r²SCAN predicts that hexagonal NdRh3B2 [No. 191] has a states at the Fermi level of 0.46 per eV per atom. r²SCAN+U gives Ca2NiPaO6 [C2/m] a magnetic moment of 0.0 μB per atom. r²SCAN+U gives orthorhombic CoWO3F2 [No. 63] a hole mass (along c) of 5.4 m_e and a hole mass (along a) of 6.1 m_e. r²SCAN+rVV10 predicts that rhombohedral Sb2SiTe4 [No. 166] has a mean Bader charge (Sb) of 0.57 e, a mean Bader charge (Si) of 0.44 e and a mean Bader charge (Te) of -0.40 e. r²SCAN+U predicts that triclinic Cr8O21 [No. 2] has an electron density of states mass of 9.3 m_e, an effective density of conduction states at 300 K of 7.1e+20 per cm³, a distance to the next conduction band of its spin of 0.00 eV, a hole mass of 24 m_e, a hole density of states mass of 12 m_e and an effective density of valence states at 300 K of 1e+21 per cm³. HSE predicts that cubic RbAg3Zn4F12 [No. 204] has a calculated least direct gap of 3.84 eV and a calculated band gap with spin-orbit coupling of 3.77 eV. r²SCAN + SOC gives monoclinic PdGeSeS2 [No. 12] a valence spin splitting of 0.00 meV, a valence spin splitting coefficient α of 0.00 eV Å, a conduction spin splitting of 0.00 meV and a conduction spin splitting coefficient α of 0.00 eV Å. r²SCAN+rVV10 gives tetragonal Cs2RuCl4F2 [No. 139] a Neel temperature of 0.64 K, a mean field temperature of 1.7 K, a Curie Weiss temperature of -4.4 K, a magnon bandwidth of 0.79 meV and a fastest magnon speed of 0.59 km/s. r²SCAN gives CrMn2B6 [Immm] a resistivity times mean free path along worst axis of 78.2 ×10⁻¹⁶ Ω m². r²SCAN predicts that rhombohedral Hf2VFe3 [No. 166] has a mean Bader basin volume (Hf) of 14.8 Å³, a mean Bader basin volume (V) of 12.7 Å³ and a mean Bader basin volume (Fe) of 15.7 Å³. r²SCAN gives MnPt5Ga [P4/mmm] a wavelength (dip in reflectance) of 520 nm and a reflectance (dip in reflectance) of 59 %. r²SCAN+rVV10 shifted to the HSE06 gap predicts that monoclinic Cs2US2Br4 [No. 12] has a refractive index at long wavelengths of 2.02, an electronic permittivity of 4.08, a refractive index at 589 nm of 2.14, a birefringence at long wavelengths of 0.214, a birefringence at 589 nm of 0.238 and an onset of direct absorption at 1 per μm of 2.71 eV.